First-principles data

* CsGeTaS₅ (P1̄): HSE06 calculated least direct gap 1.71 eV, calculated band gap with spin-orbit coupling 1.70 eV; vs lab value: CsGeTaS5 (triclinic): band gap = 1.99 eV
* Mg₄TiN₄ (Cmcm): r2SCAN bulk modulus 138 GPa
* stillwellite-type BaBAsO₅: HSE06 calculated least direct gap 5.85 eV
* PtTl₃ (P6₃22): r2SCAN (remark: with most of the surface rearranged) flatness of the equilibrium shape 1, share of the equilibrium shape on {0001} 0.0 %